First-principles data

compound & symmetry & system & theory & result \\
\hline
In6NP5 & P3m1 & - & HISS & calculated largest E_g near the Fermi energy 0.276 eV; calculated HOMO-LUMO gap 0.276 eV \\
CoNiGe & Pmc21 & (110) surface, 10.0 Å film & DFT-r2SCAN & net spin moment 0.46 μ_B/atom \\